{"formula": "PbPt2S2Te", "sg": "P-4m2", "xc": "PET-OMAD-S (machine-learned potential)", "remark": "without LO-TO splitting", "highest zone-center phonon [cm-1]": 443}